Calculated properties

Formula	Case	Theory	Remark	Result
Si(100)-(2×1), with one F on each dimer atom	F atom (bonded to Si of the surface; one of 2 alike) of reacted F2 (split into 2 × F (on Si)), coverage 0.85 per nm²	r2SCAN ΔSCF on r2SCAN+rVV10 geometries	other products may be lower	core-level F 1s binding energy (from the vacuum level of the adsorbate-free surface, calibrated to one measured line) 692.10 eV
OH-terminated amorphous Al$_{2}$O$_{3}$ (7.2 OH nm⁻²)	F atom (in C2F3O2; bonded to C; one of 3 alike) of reacted CF3COOH (split into C2F3O2 (on Al) and H (on O)), adsorption density 0.90 nm⁻²	HSE06 ΔSCF on r2SCAN+rVV10 geometries	its lab check passed, but had no case like this; one small patch, and a learned potential made the glass; the surface is metastable, as it has a lower form; other products may be lower	core-level F 1s binding energy (from the vacuum level of the adsorbate-free surface, calibrated to one measured line) 693.58 eV
($\bar{1}$11)-oriented monoclinic ZrO$_{2}$ after surface hydroxylation (4.5 × 10¹⁴ OH/cm² in bridging sites)	F atom (bonded to Zr of the surface; accepting an H bond from O; one of 2 alike) of reacted ClF3 (split into ClF (on O) and 2 × F (on Zr)), adsorption density 0.75 nm⁻²	HSE06 ΔSCF on r2SCAN+rVV10 geometries	its lab check passed, but had no case like this; other products may be lower	core-level F 1s binding energy (from the vacuum level of the adsorbate-free surface, calibrated to one measured line) 688.53 eV
α-cristobalite SiO2(101) with 2.4 OSiMe3 and 2.4 OH per nm²	F atom (bonded to Si of the surface) of reacted NF3 (split into CH3F2N (with CH3 from the slab, with no bond to the surface) and F (on Si)), coverage 0.61 per nm²	r2SCAN ΔSCF on r2SCAN+rVV10 geometries	its lab check passed, but had no case like this; one of several forms of this termination; other products may be lower	core-level F 1s binding energy (from the vacuum level of the adsorbate-free surface, calibrated to one measured line) 691.01 eV
HfO$_{2}$($\bar{1}$11) (monoclinic, hydroxylated, 2.3 terminal OH nm⁻² + 2.3 bridging OH nm⁻²)	F atom (bonded to Mo; F-Mo 1.86 Å) of intact adsorbed MoF6, adsorption density 0.76 nm⁻²	PBEsol ΔSCF on r2SCAN+rVV10 geometries	its lab check passed, but had no case like this; partly dissociated, with a bond stretched by over 18%	core-level F 1s binding energy (from the vacuum level of the adsorbate-free surface, calibrated to one measured line) 689.68 eV
bare Ru(0001) surface	F atom (bonded to W, and to Ru of the surface; F-W 1.99 Å, F-surface Ru 2.25 Å; one of 3 alike) of intact adsorbed WF6, adsorption density 0.99 nm⁻²	RPBE ΔSCF on r2SCAN+rVV10 geometries	its lab check passed, but had no case like this	core-level F 1s binding energy (from the Fermi level, calibrated to one measured line) 684.05 eV
bare Mo(110) surface	F atom (in F3Si; bonded to Si, and to Mo of the surface; one of 2 alike) of reacted SiF4 (split into F3Si (on Mo) and F (on Mo)), adsorption density 0.89 nm⁻²	r2SCAN ΔSCF on r2SCAN+rVV10 geometries	its lab check passed, but had no case like this; other products may be lower	core-level F 1s binding energy (from the Fermi level, calibrated to one measured line) 685.82 eV
bare TiN(100)	F atom (bonded to Ti of the surface) of reacted HF (split into F (on Ti) and H (on Ti)), coverage 0.86 per nm²	PBEsol ΔSCF on r2SCAN+rVV10 geometries	its lab check passed, but had no case like this; other products may be lower	core-level F 1s binding energy (from the Fermi level, calibrated to one measured line) 683.94 eV
bare Ir(111) surface	F atom (in FN; bonded to N) of reacted NF3 (split into FN (on Ir) and 2 × F (on Ir)), adsorption density 0.98 nm⁻²	RPBE ΔSCF on r2SCAN+rVV10 geometries	its lab check passed, but had no case like this; other products may be lower	core-level F 1s binding energy (from the Fermi level, calibrated to one measured line) 684.07 eV
a-Si$_{3}$N$_{4}$ with 4.3 NH$_{2}$/nm² and 4.3 NH/nm²	F atom (bonded to Si of the surface; the higher in binding energy of 2 such) of reacted F2 (split into 2 × F (on Si)), adsorption density 0.86 nm⁻²	r2SCAN ΔSCF on r2SCAN+rVV10 geometries	its lab check passed, but had no case like this; one small patch, and a learned potential made the glass; the surface is metastable, as it has a lower form; other products may be lower	core-level F 1s binding energy (from the vacuum level of the adsorbate-free surface, calibrated to one measured line) 690.04 eV
bare, unpassivated (110) RuAl	F atom (in F5Mo; bonded to Mo) of reacted MoF6 (split into F5Mo (on Al and Ru) and F (on Al and Ru)), adsorption density 1.00 nm⁻²	r2SCAN ΔSCF on r2SCAN+rVV10 geometries	its lab check passed, but had no case like this; other products may be lower	core-level F 1s binding energy (from the Fermi level, calibrated to one measured line) 684.20 eV
OH-terminated amorphous InGaZnO$_{4}$ (6.9 OH nm⁻²)	F atom (bonded to Zn and Ga of the surface) of reacted NF3 (split into FNO (with O from the slab, with no bond to the surface), F (on Ga and Zn) and F (on Ga)), adsorption density 0.86 nm⁻²	r2SCAN ΔSCF on r2SCAN+rVV10 geometries	its lab check passed, but had no case like this; one small patch, and a learned potential made the glass; the surface is metastable, as it has a lower form; other products may be lower	core-level F 1s binding energy (from the vacuum level of the adsorbate-free surface, calibrated to one measured line) 689.88 eV